DFT results

formula & symmetry & case & method & remark & result \\
\hline
4H-carborundum & - & scandium incorporated on the silicon sublattice adjacent to oxygen incorporated on the carbon sublattice, in its lowest form at each charge & r²SCAN & not checked against measurements & relaxation volume for q = +1, E$_{F}$ at the VBM 6.3 Å³; charge-state +1 relaxation volume, Fermi level pinned to the conduction band edge 6.7 Å³; ∂E^f/∂ε$_{biax}$, (001) plane, tensile ε > 0, q = +1, E$_{F}$ = VBM -262 meV/%; minimum ∂E$_{form}$/∂ε over orientations, uniaxial tension along [100] with lateral relaxation, charge state +1, Fermi level at E$_{v}$ -123 meV/%; max ∂E$_{form}$/∂ε for [100] uniaxial stress, tension positive, maximum taken over orientations, charge state q = +1, ε$_{F}$ = VBM -67 meV/% \\
N$_{2}$ on Ru(10-15) with 8.9 preadsorbed NH per nm² & - & 1.35 nm² cell & RPBE//rev-vdW-DF2 & the same calculation in rev-vdW-DF2 missed its lab check on clean surfaces & binding energy to the surface (negative if bound) 0.62 eV; change in adsorption energy relative to the clean surface (positive = weaker binding) 0.75 eV \\
a-In–Ga–Zn–O with cation ratio In:Ga:Zn = 5:1:3 & - & O atom (bonded to 2 In and 2 Zn; 3.01 Å from the defect) at an O vacancy (charge +2; the missing O was bonded to 1 In and 3 Zn; nearest metals Zn at 2.2 Å, In at 2.2 Å, Zn at 2.3 Å, Zn at 2.3 Å and In at 2.8 Å) & HSE06 on r2SCAN geometries & such values missed their lab check; a learned potential made the glass & nuclear quadrupole coupling constant C_Q of ¹⁷O -2.18 MHz \\
fluorinated monoclinic HfO2(001), with 7.6 bridging F per nm² & - & F atom (bonded to Hf of the surface) of reacted hexafluorobutadiene (split into C4F5 (on Hf and O) and F (on Hf)), coverage 0.95 per nm² & PBEsol ΔSCF on r2SCAN+rVV10 geometries & not checked against measurements; one of several forms of this termination; the surface is metastable, as it has a lower form; other products may be lower & F 1s core-electron binding-energy shift relative to molecular C$_{4}$F$_{6}$ in the gas phase, F bound to C at 1.35 Å -3.91 eV \\
SiO$_{2}$/Si$_{0.75}$Ge$_{0.25}$(110) strained to Si & - & O atom (bonded to 2 Si at 1.62 Å with an angle of 128°; 2.2 Å from the defect's centre; 5.3 Å into the amorphous SiO2 from the interface) at a Si dangling bond (backed by three O) with added Cl (charge 0; 4.6 Å into the amorphous SiO2 from the interface) in a stack & HSE06 ΔSCF & atoms' shifts narrowly missed their lab check; one small model of the interface & E$_{B}$(O 1s, with defect) − E$_{B}$(O 1s, same atom without defect) 0.20 eV \\
tetragonal rutile tin(IV) oxide & - & zinc incorporated on the tin sublattice adjacent to nitrogen incorporated on the oxygen sublattice, charge +2, spin 1/2, about C1 symmetry, nucleus: O with 1 N at 1.36 Å and 2 Sn at 2.21 to 2.26 Å, 1.36 Å from the atom with the most spin & HSE06 & - & ¹⁷O isotropic hyperfine coupling constant -7.63 MHz; ¹⁷O dipolar hyperfine coupling T (A∥ = a$_{iso}$ + 2T) -15.4 MHz; ¹⁷O nuclear quadrupole coupling e²Qq/h -12.3 MHz; asymmetry parameter η 0.79; net spin within the atom's Voronoi cell 0.083 electrons; N$_{s}$↑ − N$_{s}$↓ in the atom's PAW sphere 0.001 electrons \\
gas-phase reaction Sn(CH$_{3}$)$_{2}$(OH)$_{2}$ + H$_{2}$O → Sn(CH$_{3}$)(OH)$_{3}$ + CH$_{4}$ & - & - & ωB97X-D3(BJ) & - & r_Sn–O (new bond in product 1) 1.96 Å; Mayer bond order of the first product's new tin–oxygen bond 0.96; q_Sn (Hirshfeld, product 1) 0.74 e; distance between the newly bonded H and C atoms in the second product 1.10 Å; second-product Mayer bond order for the newly created H–C bond 1.00 \\
bare (010) facet of the β polymorph of Ga$_{2}$O$_{3}$ & - & ordered monolayer of the amine C10H6F17N (R-NH2 → RNH2*, R = 1H,1H,2H,2H-perfluorodecyl), 2.91 molecules per nm², 2 per cell & optB88-vdW on rev-vdW-DF2 geometries & not checked against measurements; the uncoated surface has a lower, rebuilt form & per-molecule reaction energy ΔE$_{r}$ (from the uncoated surface and gaseous reactant, ΔE$_{r}$ < 0 favorable) -2.89 eV \\
reaction Al(iPr-amd)(CH3)2* → Al(CH3)2* + iPr-amd* on Al/Cu-terminated θ-CuAl2(101) & - & iPr-amd: N,N'-diisopropylacetamidinate & rev-vdW-DF2 & this method puts whole depositions too far uphill & reaction energy with each species adsorbed separately -0.01 eV \\
diamond cubic Si & Fd-3m & Ge on Si's site next to interstitial C, net spin 1 μB at charge +1 and 0 μB at charge 0 & DD-r2SCAN + one-dimensional multiphonon theory with HSE06 coupling & other routes probably dominate; such values missed their lab check badly, and real capture can be far faster & direct multiphonon electron capture cross-section at 300 K, charge state +1 6.7e-24 cm² \\
gas-phase insertion pathway from NbF$_{5}$ + SiHCl to Nb(SiHClF)F$_{4}$ & - & - & PW6B95-D3(BJ)//ωB97X-D3(BJ) & the same calculation in ωB97M-V missed its lab check on transition metals' reaction enthalpies & enthalpy of reaction at 298 K -166.3 kJ mol⁻¹ \\
copper (Cu) & Fm-3m, No. 225 & ordered alloy with titanium at a site fraction x = 1/16 on the copper sublattice, neutral Cu15Ti cell of symmetry Im-3m & r²SCAN & good to about 1 Å³ & (V$_{alloy}$ − V$_{host}$) per Ti atom 5.3 Å³ \\
CrO$_{2}$Cl + SiCl$_{4}$ abstraction channel of the gas-phase CrO$_{2}$Cl$_{2}$ + SiCl$_{3}$ reaction & - & - & PW6B95-D3(BJ)//ωB97X-D3(BJ) & the same calculation in ωB97M-V missed its lab check on transition metals' reaction enthalpies & enthalpy of reaction at 298 K -176.5 kJ mol⁻¹ \\
charge-compensated Sc-doped tetragonal Hf$_{0.25}$Zr$_{0.75}$O$_{2}$ (P42/nmc) with Sc on 6.25% of cation sites and vacancies on 1.56% of O sites & - & stress-free, one quasi-random Zr23Hf7Sc2O63 cell & HSE06 on r2SCAN+rVV10 geometries & the same calculation in r2SCAN+rVV10 missed its lab check & relative energy (polar Pca2_1 phase = 0) 25.0 meV per formula unit \\
aqueous-phase deprotonation [Pb(C$_{2}$H$_{7}$NO)(H$_{2}$O)$_{3}$]²⁺ → [Pb(C$_{2}$H$_{7}$NO)(OH)(H$_{2}$O)]⁺ + H⁺ + H$_{2}$O & - & ligand, in any protonation state: ethanolamine & r2SCAN-D4/SMD//B3LYP-D4 with 12 explicit outer waters & the same calculation in ωB97M-V/SMD missed its lab check; the method's mean absolute error on like measurements is 2.6 log units; a structure keeps a stray imaginary mode & pK_a at 25 °C 4.1 \\
NO on P's site in free-standing monolayer phosphorene & - & - & HSE06 & such sites, shapes and spins missed their lab check & total magnetic moment (spin only) in charge state 0 0.0 μB; total magnetic moment (spin only) in charge state -1 1 μB \\
GaN(11-20) surface without adsorbates & - & neutral Ca atom on Ga's site, 1.14 nm² cell & HSE06-D3(BJ)//r2SCAN+rVV10 & r2SCAN+rVV10 missed its lab check & segregation energy E(atomic layer 2) − E(atomic layer 5) -0.65 eV; fifth-to-third atomic layer segregation energy ΔE$_{seg}$ (negative when energetically favored) -0.27 eV; layer-5-to-layer-4 segregation energy, negative if favored -0.28 eV \\
amorphous SiO2 with 4.1 OH per nm² & - & band of the bend of OH bonded to Si (mixed with the motion of the slab's own bonds; Si-O stretch of OH bonded to Si; the 2nd highest in wavenumber of 3 such; one mode per cell) at the reacting site before the step O-H* + SiMe3(OEt) → O-SiMe2(OEt)* + CH4, 1.5 nm² cell & PBEsol & not checked against measurements; one small patch, and a learned potential made the glass; less sure, as it couples to atoms that were held; rough, from few k-points & IR intensity per cell summed over both in-plane directions 190 km/mol \\
Ir(111) (clean surface) & - & ordered monolayer of the carboxylic acid C7H6O2 (R-COOH → RCOO* + ½ H2, R = phenyl), 5.24 molecules per nm², 2 per cell & r2SCAN+rVV10 on rev-vdW-DF2 geometries & not checked against measurements & φ (uncoated substrate) 5.65 eV \\
ordered Ga$_{0.25}$Al$_{0.75}$P & P-43m, No. 215 & potassium incorporated on the aluminum sublattice, an ordered alloy & r²SCAN & the spin is unsure & unpaired electron number in the q = 0 state 2; unpaired electron number in the q = -1 state 1; unpaired electron number in the q = -2 state 0.0; m$_{loc}$(K), q = 0, PAW-sphere projection 0.09 μB \\
bare Si$_{0.5}$Ge$_{0.5}$(100) surface, buckled-dimer p(2×2) phase & - & etch step COF2(g) → COF (on 1 Ge and 1 Si) + F (on 1 Si) (COF2 breaking its C-F bond), 1.22 nm² cell & r2SCAN+rVV10 & one random arrangement of the alloy; the saddle covers only a later part of the step & dipole change Δμ per cell along the outward surface normal (TS minus starting surface) -0.15 e Å; Hirshfeld (stockholder) charge of the reacting germanium atom in the activated complex 0.05 e; Hirshfeld (stockholder) charge of the reacting silicon atom in the activated complex 0.14 e; Hirshfeld (stockholder) charge of the reacting carbon atom in the activated complex 0.18 e; Hirshfeld (stockholder) charge of the reacting fluorine atom in the activated complex -0.15 e \\
non-crystalline In-Zn oxide of metal composition In:Zn = 1:2 & - & O atom (bonded to 2 In and 2 Zn; 3.29 Å from the defect) at an O vacancy holding two H (charge +2; as one H on metal and a hydroxyl; the missing O was bonded to 1 In and 3 Zn; nearest metals Zn at 1.9 Å, Zn at 2.0 Å, In at 2.2 Å, Zn at 2.2 Å and Zn at 2.8 Å) & r²SCAN & not checked against measurements; a learned potential made the glass; without the cell's charged background, about 0.2 eV higher per unit of positive charge; with the core hole its sign may differ & initial-state oxygen 1s core-electron binding energy minus its mean value in the film without defects 0.67 eV; O 1s BE shift (initial state only, same atom, defective minus pristine) 0.38 eV \\
fifth intermediate in the aqueous cleavage of the Si-N bond of Si(NH2)2(OH)-N(SiH3)2 (a cluster model of silicon nitride) by HF2⁻ with NH4⁺ & - & 3 further explicit waters, etchant at 1 mol/L, its parts already together, associative path; at this point: adduct & ωB97M-V/SMD//B3LYP-D4 & - & Wiberg index of the scissile Si–N bond to the leaving group 0.41; IAO net charge q(Si) of the central atom 1.82 e; IAO-derived partial atomic charge on the N being displaced -1.10 e \\
InGaZnO4 & P2/m & W on In's site next to interstitial F, Ga and Zn ordered in rows, charge +1, spin 1/2, on the In site with 6 O at a mean 2.19 Å, about Cs symmetry, nucleus: In with 6 O at 2.14 to 2.24 Å, 3.31 Å from the atom with the most spin, mean of 2 alike & DD-PBE0 on HSE06 geometries & sensitive to the k-mesh & NQCC of ¹¹⁵In 193 MHz; net spin within the atom's Voronoi cell 0.020 electrons \\
the aqueous cleavage of the Ge-Si bond of Ge(OH)F2-SiH3 (a cluster model of SiGe) by HF2⁻ & - & 3 further explicit waters, etchant at 1 mol/L, associative path & ωB97M-V/SMD//B3LYP-D4 & this method missed its lab check & Gibbs free energy of the reactant complex relative to the separated reactants at 25 °C 17.4 kJ mol⁻¹; Gibbs energy change from the separated reactants to the first intermediate (adduct) at 25 °C -2.3 kJ mol⁻¹; Gibbs free energy change from the separated reactants to the second intermediate, an adduct, at 25 °C 35.1 kJ mol⁻¹; free energy of the third transition state (Ge-Si bond breaking with hydrogen transfer) with respect to the isolated reactants at 25 °C 147.1 kJ mol⁻¹; relative free energy of the product complex (PC) at 25 °C, with the sum of the isolated reactants set to zero -32.1 kJ mol⁻¹ \\
anatase TiO2 & I41/amd & F on O's site next to Y on Ti's site, charge +1, spin 1/2, about C2v symmetry, nucleus: F with 2 Ti at 2.16 to 2.18 Å and 1 Y at 2.22 Å, part of the defect, 4.55 Å from the atom with the most spin & PBEsol on HSE06 geometries & a lower, rearranged state exists & net spin within the atom's Voronoi cell -0.001 electrons \\
the reaction Si3H8* → SiH3SiHSiH3* + H* on Si-terminated C54-TiSi2(111) precovered with 8.8 Br per nm² & - & 1.36 nm² cell & r2SCAN+rVV10//rev-vdW-DF2 & the same calculation in rev-vdW-DF2 missed its lab check on clean surfaces' barriers; the surface itself rearranges; the layer rearranges into a lower form than its reference; it may split as it lands; the layer has a lower arrangement that the search missed; counts from the reactant's rearranged layer; the top may be too high, as its layer is in a higher form than the reactant's; the search may have missed a lower arrangement of the layer; may include a further rebuilding of the surface; the layer is metastable & activation energy from the adsorbed reactant 2.20 eV \\
diffusion of the Si self-interstitial along the coincidence interface of C54 TiSi2(001) with N-terminated TiN(111) & - & matched at 7:19 surface cells, rotated by 4.2°, TiN strained by -3.1% and -3.6%, with a the shortest axis and c the longest & PBEsol & the same calculation in r2SCAN missed its lab check; an idealized interface & migration activation energy E$_{a}$,m parallel to [110] 1.19 eV; E$_{m}$ in the plane, perpendicular to [110] 1.19 eV; migration barrier along the easiest direction, referenced to bulk 1.09 eV; migration barrier in the easiest direction minus the bulk's, plus the segregation energy -1.06 eV \\
bare (100) surface of MgO & - & etch step SOCl2(g) → Cl (on 1 Mg) + SOCl (on 2 Mg and 1 O), with the surface's Mg-O parted (SOCl2 breaking its S-Cl bond), 1.41 nm² cell & HSE06-D3(BJ)//r2SCAN+rVV10 & - & calculated HOMO–LUMO gap of the thin slab before the step, including surface states 4.87 eV; highest occupied level of the slab relative to the vacuum level before reaction -6.11 eV; position of the slab's lowest empty level prior to reaction, with the vacuum level set to zero -1.24 eV; calculated transition-state bandgap of the thin slab with surface states 2.77 eV; calculated energy gap E$_{g}$ of the thin slab with its surface states after reaction, before product desorption 3.39 eV \\
hydroxylated tetragonal SrTiO3(001), SrO-ended, with 3.3 OH that bridge two Sr and 3.3 lattice OH per nm² & - & band of the Ti-O stretch of OH bonded to two Sr and Ti (mixed with the symmetric Sr-O stretch of OH bonded to two Sr and Ti; skeletal bend at OH bonded to two Sr and Ti; 3 modes per cell), 1.2 nm² cell & PBEsol & not checked against measurements; the real surface's full reconstruction is left out; less sure, as it couples to atoms that were held & infrared intensity I$_{⊥}$ (per cell, field perpendicular to the surface plane) 3.5 km/mol \\
non-crystalline In-Zn oxide of metal composition In:Zn = 1:5 & - & H atom (of a hydroxyl; nearest O at 0.989 and 1.72 Å; its O has Zn at 2.04 Å (which has 4 O), Zn at 2.06 Å (4 O), In at 2.47 Å (6 O)) at interstitial H (charge +1; as a hydroxyl; nearest metals Zn at 2.4 Å, Zn at 2.4 Å, Zn at 2.5 Å, In at 2.7 Å and Zn at 2.7 Å) & LAK on r2SCAN geometries & such values missed their lab check, which had only other elements; a learned potential made the glass & nuclear quadrupole coupling constant C_Q of ²H 0.213 MHz; electric field gradient asymmetry parameter 0.06 \\
a bilayer of WSSe (S-W-Se from the bottom) on WSSe (Se-W-S from the bottom) sliding from AbA BcB to AbA CaC stacking & - & at +2% biaxial strain, sites lettered from the bottom, anions in capitals & r2SCAN+rVV10 & not checked against measurements & lattice constant set equal to that of the correspondingly strained monolayer 3.301 Å; magnitude of the vacuum-level difference across a freestanding WSSe layer on this lattice 0.696 V; change in the electrostatic potential discontinuity, top-side minus bottom-side vacuum 138.4 mV; switchable 2D sheet polarization (half the size of the change in dipole per area normal to the plane) 0.613 pC/m; binding energy between the layers 21.13 meV/Å²; sliding energy barrier 16.33 meV per unit cell \\